Calculated properties

Calculations on C11b MoSi₂ with Mg substituted on Mo sites at the (112)[1-10] symmetric tilt grain boundary (0.82 nm² per solute atom) with PBEsol (remark: not checked against measurements) yield a lowest segregation energy, referenced to a substitutional site in bulk MoSi₂ (negative values favour segregation) of -1.32 eV.
Calculations on Mo-site Si at the commensurate tetragonal MoSi₂(110)/TiN(111) heterointerface, Ti-terminated on the TiN side (substituting on the most compressed Mo site, one antisite atom per 0.71 nm², matched at 4:9 surface cells, rotated by 0.1°, TiN strained by 0.9% and 0.6%) with r²SCAN (remark: not checked against measurements; an idealized interface, with no sites tried inside the TiN) yield an energy of the segregated solute minus that of the solute on a substitutional site in bulk MoSi₂ of -0.73 eV.